DFT results

Formula  System  Functional  Remark  Result
short-circuited TaC(111)/Hf0.5Zr0.5O2(001)/TaC(111) capacitor with a polar Pca2_1 film and C-terminated electrodes  8 cation planes thick, ordered alloy, rock-salt TaC strained to fit the film, single domain, polarization counted from cubic fluorite  r²SCAN+rVV10  not checked against measurements  lower principal strain of the electrode to fit the film (positive if tensile) -4.1 %; higher principal strain of the electrode to fit the film (positive if tensile) -3.8 %
protonolysis reaction IrH(CO)4(g) + HCl(g) → IrCl(CO)4(g) + H2(g)  -  r²SCAN-D4//ωB97X-D3(BJ)  the same calculation in ωB97M-V missed its lab check on transition metals' reaction enthalpies  reaction enthalpy at 298 K 15.4 kJ/mol
a free-standing (100) film of 12 cation layers cut from monoclinic (P21/c) Hf0.5Zr0.5O2  Hf and Zr in alternate planes, bare  r²SCAN+rVV10  not checked against measurements; the k-mesh can miss a band edge  ionisation energy (mean of both faces) 7.53 eV; electron affinity (mean of both faces) 3.54 eV; calculated band gap (counting any surface states) 4.0 eV
CH3CH(CH3)NCCHNC(CH3)CH3 adsorbed on Co/Si-terminated CoSi(100)  -  r²SCAN+rVV10//rev-vdW-DF2  the same calculation in rev-vdW-DF2 missed its lab check on binding energies; the slab's lower magnetic state isn't used  harmonic free energy of adsorption at 10 Pa (200 °C) -2.34 eV; harmonic free energy of adsorption at 10 Pa (300 °C) -1.98 eV; harmonic free energy of adsorption at 10 Pa (400 °C) -1.63 eV
gas-phase reaction SiHMe3 + NH3 → SiMe3(NH2) + H2  -  transition-state theory on r²SCAN-D4//PBE0-D3(BJ)  not checked against measurements; the barrier from the reactants' complex may be much higher  log10 of the rate per molecule in s⁻¹ under 100 Pa of the co-reactant (200 °C) -15.4; log10 of the rate per molecule in s⁻¹ under 100 Pa of the co-reactant (300 °C) -12.2; log10 of the rate per molecule in s⁻¹ under 100 Pa of the co-reactant (400 °C) -9.9
the reaction 2 Ni(PF3)4(g) + SiCl4(g) + 2 H2(g) → Ni2Si(s) + 8 PF3(g) + 4 HCl(g)  -  CCSD(T) with measured sublimation enthalpies and rev-vdW-DF2's formation energy of the solid  -  reaction enthalpy at 298 K 4.96 eV
Ru at the Σ11 [1-10] symmetric tilt grain boundary with (113) boundary plane in fcc Rh  substitutional at Rh site, 2.78 solute atoms/nm²  r²SCAN  the solute's site lies off the boundary plane  shortest Ru-Rh distance 2.62 Å; Bader charge of the Ru solute 0.24 e; expansion normal to the boundary, relative to the clean one -0.01 Å
a-InGaZnO4 (cooling rate 3 K/ps)  O atom (bonded to 1 In and 2 Ga; 2.55 Å from the defect) at an O vacancy holding two H (charge 0; as two H on metals; the missing O was bonded to 2 In, 1 Ga and 1 Zn; nearest metals Ga at 1.7 Å, Zn at 2.0 Å, In at 2.2 Å, In at 2.6 Å and Zn at 3.3 Å)  HSE06 on r²SCAN geometries  such values missed their lab check; a learned potential made the glass  quadrupole coupling C_Q of ¹⁷O 4.73 MHz
hexagonal close-packed Ru  Pt–vacancy pair (Pt_{Ru}–V_{Ru}), in the lowest-lying minimum on its diffusion path  r²SCAN  a rival form or path lies close; the same calculation in PBEsol missed its lab check  relaxation volume -2.5 Å³
amorphous SiCN:H dielectric whose H atomic fraction is 21% (represented by Si46N32C26H28)  reaction Si-H + H2O → Si-OH + H2 of one molecule with one Si-H bond, for the bond that gave the lowest TS in the search  PBE0-D3(BJ) on r²SCAN+rVV10 geometries  barely checked against measurements; the glass is a bond-switching model; this glass's gap and easiest reactions may be those of defects; probably about 0.2 eV too low, to judge by coupled cluster on molecules  activation barrier (from the molecule's lowest state beside the bond) 1.53 eV
production of OH⁻ plus NO2 by dissociative attachment of a free electron to vapor-phase HNO3  parent molecule: nitric acid  B2GP-PLYP-D3(BJ)//ωB97X-D3(BJ)  not checked against measurements  thermochemical threshold energy at 0 K 0.18 eV
m-ZrO2 (space group P21/c) with substitutional Al at 6.25% and Ge at 3.12% of cation sites plus charge-compensating vacancies at 1.56% of O sites  no applied stress, one SQS realization with cell contents Zr29Al2GeO63  GGA-PBEsol  not checked against measurements  mean optical permittivity 5.15
SiC (4H polytype, (0001) surface, one H bound to each top Si)  Mo(CO)6 adsorbed, slab cell with a surface area of 0.98 nm²  ωB97M-V//r²SCAN+rVV10  not checked against measurements; on the hexagonally stacked one of this polytype's two terraces  molecular adsorption energy (negative if bound) -0.36 eV
Sr2TiO4 in the Ruddlesden-Popper structure with 1 substitutional Sn on the Ti sublattice per 4-formula-unit cell  stress-free P4/m structure, axes of the undistorted Ruddlesden-Popper cell, a ≤ b  DFT-LDA  not checked against measurements  lattice constant a 3.869 Å; lattice constant b 3.869 Å; lattice constant c 12.449 Å; volume per formula unit 93.18 Å³; mean bond angle at the anions that join octahedra 174.2 degrees
NH2- and NH-containing a-Si3N4 in a rearranged atomic configuration  one impact of a neutral 50 eV Ar atom, normal incidence, impact parameters 1.12 Å to N (4.2 Å deep) and 0.41 Å to Si (5.2 Å deep), slab at 0 K, depth measured from the topmost host atom, positive inward  r²SCAN molecular dynamics  one trajectory, not a mean; a learned potential made the glass  kinetic energy of the projectile (at 0.8 fs) 50.01 eV; kinetic energy of the projectile (at 5 fs) 49.95 eV; kinetic energy of the projectile (at 9.2 fs) 49.74 eV; kinetic energy of the projectile (at 13.4 fs) 49.39 eV; kinetic energy of the projectile (at 17.6 fs) 49.00 eV; kinetic energy of the projectile (at 21.9 fs) 47.65 eV
gas-phase dissociative ionization e⁻ + AlMe(PH3) → Al(PH3) + CH3⁺ + 2 e⁻  -  ωB97M-V//ωB97X-D3(BJ)  not checked against measurements  thermochemical threshold energy at 0 K 12.71 eV
gas-phase dissociative ionization e⁻ + Rh(acac)(cod) → Rh(cod) + acac⁺ (rearranged) + 2 e⁻  acac: acetylacetonato, cod: 1,5-cyclooctadiene  ωB97M-V//ωB97X-D3(BJ)  not checked against measurements  thermochemical threshold energy at 0 K 12.57 eV
gaseous AgCl(NH3)⁺  doublet, cation of: amminechlorosilver  ωB97X-D3(BJ)  -  Ag-Cl distance 2.349 Å; Ag-N distance 2.162 Å; Cl-Ag-N angle 180 degrees
solid Ag(C10H10F7O2)(PEt3) (C10H10F7O2 has SMILES CC(C)(C)C(=O)C=C([O-])C(F)(F)C(F)(F)C(F)(F)F)  molecular crystal, space group Pbcn, 8 formula units per primitive cell  rev-vdW-DF2  this method missed its lab check on differences between like compounds; probably too high, as the crystal has no thermal expansion or disorder; a very soft mode may overstate the entropy and pressure  sublimation entropy at 298 K and 1 bar 274 J/(mol K)
surface-bound SiF2I on silicon-terminated TaSi2(10-12)  -  rev-vdW-DF2  -  net Bader charge on the adsorbate -0.44 e; work function change on adsorption (one adsorbate per 1.53 nm²) 0.22 eV; highest harmonic wavenumber of the adsorbate 823 cm-1
amorphous GaZnO_x (Ga/Zn = 1/2)  O atom (bonded to 1 Ga and 2 Zn; 3.43 Å from the defect) at an O vacancy holding two H (charge +2; as one H on metal and a hydroxyl; the missing O was bonded to 1 Ga and 3 Zn; nearest metals Ga at 1.9 Å, Zn at 1.9 Å, Zn at 2.1 Å, Zn at 2.8 Å and Zn at 3.3 Å)  r²SCAN  such values missed their lab check; a learned potential made the glass; the sign means little, as η is near 1  quadrupole coupling C_Q of ¹⁷O -4.33 MHz; field-gradient asymmetry η 0.92
full-Heusler Au2ScAl  r²SCAN geometry  r²SCAN + Boltzmann transport with a constant mean free path  this method missed its lab check  apparent carrier density from the size of the mean Hall coefficient at 295 K 4.96 ×10²² cm⁻³; Hall mobility at 295 K per nm of mean free path 1.21 cm²/(V s)
gaseous NH  name: imidogen  ωB97X-D3(BJ)  -  N-H distance 1.041 Å
amorphous In-Ga-Zn oxide (In:Ga:Zn = 2:1:3)  O atom (bonded to 1 In, 1 Ga and 2 Zn; 3.10 Å from the defect) at interstitial H (charge -1; as H on metal; nearest metals Zn at 1.6 Å, Zn at 1.9 Å, Zn at 2.1 Å, Zn at 2.3 Å and Zn at 3.0 Å)  r²SCAN  not checked against measurements; a learned potential made the glass; usually not the lowest form at this charge; without the cell's charged background, about 0.2 eV higher per unit of positive charge; with the core hole its sign may differ  initial-state O 1s binding-energy shift (relative to its element's mean in the defect-free film) -0.09 eV; initial-state O 1s binding-energy shift (relative to the same atom without the defect) -0.03 eV